Simulation summary

Task: estimate the DFT (PBEsol) result for the band of the Si-O stretch of OH bonded to Si (mixed with the motion of the slab's own bonds; bend of OH bonded to Si; the higher in wavenumber of 2 such; 2 modes per cell) at the reacting site before the step O-MoCl4* + BEt3 → O-MoEtCl3* + BEt2Cl (earlier: MoCl5 binds at O-H and loses Cl as HCl) on α-cristobalite SiO2(101) with 4.9 single silanols per nm² (1.6 nm² cell) (remark: not checked against measurements).
Answer: IR intensity per cell with the field normal to the surface 210 km/mol

Q: What does DFT (PBEsol) give for the band of the Si-C stretch of CH3 bonded to Si (one mode per cell) at the reacting site after the step SiH3CH3(g) → SiH3* + CH3* (at the two atoms of one dimer (bare Si and bare Si)) on Si(001)-(2×1):H surface (termination intact outside the sites involved) (2.4 nm² cell) (remark: not checked against measurements; the product may have lower forms)?
A: The IR intensity per cell with the field normal to the surface is 3.3 km/mol.